- C8H12N2O3 (#4): r²SCAN+rVV10 mean net atomic charge of C from Bader analysis 0.53 e, mean net atomic charge of H from Bader analysis 0.15 e, mean net atomic charge of O from Bader analysis -1.22 e, mean net atomic charge of N from Bader analysis -1.18 e
- EuScIn6 (#123): r2SCAN mean net atomic charge of Eu from Bader analysis 1.12 e, mean net atomic charge of Sc from Bader analysis 1.38 e, mean net atomic charge of In from Bader analysis -0.42 e
- Y2Pd2Pt4P (#139): r2SCAN mean net atomic charge of Y from Bader analysis 1.88 e, mean net atomic charge of Pd from Bader analysis -0.39 e, mean net atomic charge of Pt from Bader analysis -0.81 e, mean net atomic charge of P from Bader analysis 0.28 e
- BiInS3 (#40): r²SCAN+rVV10 mean net atomic charge of Bi from Bader analysis 1.33 e, mean net atomic charge of In from Bader analysis 1.36 e, mean net atomic charge of S from Bader analysis -0.90 e
- SrYPt10 (#47): r2SCAN mean net atomic charge of Sr from Bader analysis 1.47 e, mean net atomic charge of Y from Bader analysis 1.98 e, mean net atomic charge of Pt from Bader analysis -0.35 e
- LiZn2InS4 (#121): r2SCAN mean net atomic charge of Li from Bader analysis 0.88 e, mean net atomic charge of Zn from Bader analysis 0.97 e, mean net atomic charge of In from Bader analysis 1.35 e, mean net atomic charge of S from Bader analysis -1.04 e
- BaPt2CuZn4 (R-3m): r2SCAN mean net atomic charge of Ba from Bader analysis 1.18 e, mean net atomic charge of Pt from Bader analysis -1.19 e, mean net atomic charge of Cu from Bader analysis 0.10 e, mean net atomic charge of Zn from Bader analysis 0.27 e
- Gd8CrTe13Cl (#36): r²SCAN+rVV10 mean net atomic charge of Gd from Bader analysis 1.73 e, mean net atomic charge of Cr from Bader analysis 1.04 e, mean net atomic charge of Te from Bader analysis -1.09 e, mean net atomic charge of Cl from Bader analysis -0.80 e
- TiVRuAl (F-43m): r2SCAN mean net atomic charge of Ti from Bader analysis 1.24 e, mean net atomic charge of V from Bader analysis 0.41 e, mean net atomic charge of Ru from Bader analysis -2.72 e, mean net atomic charge of Al from Bader analysis 1.07 e
- Cs2ScBr5 (#107): r²SCAN+rVV10 mean net atomic charge of Cs from Bader analysis 0.86 e, mean net atomic charge of Sc from Bader analysis 1.88 e, mean net atomic charge of Br from Bader analysis -0.72 e
- Rb2K2V2O7 (C2/m): r2SCAN mean net atomic charge of Rb from Bader analysis 0.87 e, mean net atomic charge of K from Bader analysis 0.88 e, mean net atomic charge of V from Bader analysis 2.22 e, mean net atomic charge of O from Bader analysis -1.13 e
- Sc4MgC2Te (#187): r2SCAN mean net atomic charge of Sc from Bader analysis 1.59 e, mean net atomic charge of Mg from Bader analysis -0.69 e, mean net atomic charge of C from Bader analysis -2.29 e, mean net atomic charge of Te from Bader analysis -1.09 e
- Cu2S2O7 (#15): r2SCAN mean net atomic charge of Cu from Bader analysis 0.79 e, mean net atomic charge of S from Bader analysis 3.98 e, mean net atomic charge of O from Bader analysis -1.36 e
- Cs2Rb3CuSb2 (#166): r²SCAN+rVV10 mean net atomic charge of Cs from Bader analysis 0.66 e, mean net atomic charge of Rb from Bader analysis 0.70 e, mean net atomic charge of Cu from Bader analysis -0.32 e, mean net atomic charge of Sb from Bader analysis -1.55 e
- Tl5Mg3Br12 (P-62m): r²SCAN+rVV10 mean net atomic charge of Tl from Bader analysis 0.72 e, mean net atomic charge of Mg from Bader analysis 1.72 e, mean net atomic charge of Br from Bader analysis -0.73 e
- C44H28 (#2): r²SCAN+rVV10 mean net atomic charge of C from Bader analysis -0.03 e, mean net atomic charge of H from Bader analysis 0.05 e
- Ba2GeO4 (Pnma): r2SCAN mean net atomic charge of Ba from Bader analysis 1.61 e, mean net atomic charge of Ge from Bader analysis 2.36 e, mean net atomic charge of O from Bader analysis -1.39 e
- Ac(NO3)(OH)2 (#4): r²SCAN+rVV10 mean net atomic charge of Ac from Bader analysis 2.39 e, mean net atomic charge of N from Bader analysis 0.90 e, mean net atomic charge of H from Bader analysis 0.59 e, mean net atomic charge of O from Bader analysis -0.90 e
- BaSe2 (#8): r²SCAN+rVV10 mean net atomic charge of Ba from Bader analysis 1.44 e, mean net atomic charge of Se from Bader analysis -0.72 e
- Tl3Bi3PuS8 (#166): r²SCAN+rVV10 mean net atomic charge of Tl from Bader analysis 0.63 e, mean net atomic charge of Bi from Bader analysis 1.36 e, mean net atomic charge of Pu from Bader analysis 1.93 e, mean net atomic charge of S from Bader analysis -0.99 e
- Mn4InC2As (P-6m2): r2SCAN mean net atomic charge of Mn from Bader analysis 0.90 e, mean net atomic charge of In from Bader analysis -0.17 e, mean net atomic charge of C from Bader analysis -1.40 e, mean net atomic charge of As from Bader analysis -0.64 e
- diopside (CaMgSi2O6) (#15): r2SCAN mean net atomic charge of Ca from Bader analysis 1.63 e, mean net atomic charge of Mg from Bader analysis 1.77 e, mean net atomic charge of Si from Bader analysis 3.32 e, mean net atomic charge of O from Bader analysis -1.67 e
- Ba5SiO4Br6 (#15): r²SCAN+rVV10 mean net atomic charge of Ba from Bader analysis 1.58 e, mean net atomic charge of Si from Bader analysis 3.28 e, mean net atomic charge of O from Bader analysis -1.61 e, mean net atomic charge of Br from Bader analysis -0.79 e
- Sr6ON2F3 (#12): r2SCAN mean net atomic charge of Sr from Bader analysis 1.42 e, mean net atomic charge of O from Bader analysis -1.56 e, mean net atomic charge of N from Bader analysis -2.00 e, mean net atomic charge of F from Bader analysis -0.91 e
- Sr3Au3Sn8 (C2/m): r2SCAN mean net atomic charge of Sr from Bader analysis 1.38 e, mean net atomic charge of Au from Bader analysis -1.00 e, mean net atomic charge of Sn from Bader analysis -0.14 e
- BaCaZr2O6 (#65): r2SCAN mean net atomic charge of Ba from Bader analysis 1.56 e, mean net atomic charge of Ca from Bader analysis 1.66 e, mean net atomic charge of Zr from Bader analysis 2.65 e, mean net atomic charge of O from Bader analysis -1.42 e
- La2ZnSn (#123): r2SCAN mean net atomic charge of La from Bader analysis 1.20 e, mean net atomic charge of Zn from Bader analysis -0.88 e, mean net atomic charge of Sn from Bader analysis -1.52 e
- DyMn2 (Cmcm): r2SCAN mean net atomic charge of Dy from Bader analysis 1.21 e, mean net atomic charge of Mn from Bader analysis -0.60 e
- MnOF (C2/m): r²SCAN+U mean net atomic charge of Mn from Bader analysis 1.93 e, mean net atomic charge of O from Bader analysis -1.16 e, mean net atomic charge of F from Bader analysis -0.77 e
- Ca3Co2O6 (#15): r²SCAN+U mean net atomic charge of Ca from Bader analysis 1.58 e, mean net atomic charge of Co from Bader analysis 1.43 e, mean net atomic charge of O from Bader analysis -1.27 e
- AgIn12Sn6 (#148): r2SCAN mean net atomic charge of Ag from Bader analysis -0.23 e, mean net atomic charge of In from Bader analysis 0.07 e, mean net atomic charge of Sn from Bader analysis -0.09 e
- Pd4Au3Sb (#139): r2SCAN mean net atomic charge of Pd from Bader analysis -0.04 e, mean net atomic charge of Au from Bader analysis -0.17 e, mean net atomic charge of Sb from Bader analysis 0.68 e